r²SCAN+rVV10 gives one Ne atom in amorphous SiO2 of ordinary density, built by bond switching (at one cell's bottleneck, in a ring of 7 Si and 7 O atoms, centred 2.23 Å from the nearest atom of the undisturbed glass, closest contact Ne to O 2.44 Å) (remark: the glass is a bond-switching model) a jump length across the barrier of 4.8 Å, a max net atomic shift over the hop (glass atoms only) of 0.0 Å, an ETS − E(shallower site) for that single hop at coarser settings of 0.40 eV and a single-hop migration barrier from the deeper site (coarser settings) of 0.41 eV.